HSE06 with spin–orbit coupling run on ScNbPt2Sn2 [No. 31], conduction electrons finished: S at carrier concentration 1e+18 cm⁻³ and T = 300 K = -534 μV/K, S at carrier concentration 1e+19 cm⁻³ and T = 300 K = -339 μV/K, S at carrier concentration 1e+20 cm⁻³ and T = 300 K = -162 μV/K, S at carrier concentration 1e+21 cm⁻³ and T = 300 K = -57 μV/K
DFT (r2SCAN) run on Ca2TaN3 [No. 64] (remark: has imaginary modes; without LO-TO splitting) finished: ω_max(Γ) = 986 cm-1
DFT (r2SCAN) run on YCuS2 [No. 19] finished: square root of the a-axis mean-square displacement of Y at 298 K = 0.088 angstrom, u_rms(Y) along b at 298 K = 0.096 angstrom, r.m.s. amplitude of thermal vibration of Y along the c-axis at T = 298 K = 0.089 angstrom, square root of the a-axis mean-square displacement of Cu at 298 K = 0.145 angstrom, u_rms(Cu) along b at 298 K = 0.127 angstrom, r.m.s. amplitude of thermal vibration of Cu along the c-axis at T = 298 K = 0.120 angstrom
DFT (r2SCAN) run on Ce3CuSiS7 [No. 173], T = 600 K finished: upper cut-off frequency enclosing 50% of the integrated spectral thermal conductivity κ(ω) for 100 nm grains = 42 cm-1, upper cut-off frequency enclosing 90% of the integrated spectral thermal conductivity κ(ω) for 100 nm grains = 111 cm-1
DFT (r2SCAN) run on AgBS2 [No. 161] (remark: signs depend on the cell's orientation) finished: piezoelectric constant d15 = 5.2 pC/N, piezoelectric constant d22 = 4.1 pC/N, piezoelectric constant d31 = -2.9 pC/N, piezoelectric constant d33 = 10.0 pC/N
r²SCAN+rVV10 run on RbMgI3 [No. 62] finished: specific isochoric heat capacity c_v at T = 298 K = 0.249 J/g·K
DFT (r2SCAN) run on Mg2PN3 [Cmc21] finished: 44 component of the elastic stiffness tensor in Voigt notation = 139 GPa, 55 component of the elastic stiffness tensor in Voigt notation = 111 GPa, 66 component of the elastic stiffness tensor in Voigt notation = 76.5 GPa
HSE06 with spin–orbit coupling run on AlSiP3 [No. 62] finished: S (undoped, 600 K) = -128 μV/K, S (undoped, 900 K) = -81 μV/K